Hf3RuGa3 (space group No. 63) by r²SCAN -> width of the energy range where the principal components of Re ε differ in sign 0.00 eV, average imaginary part of the interband relative permittivity (800–2500 nm) 36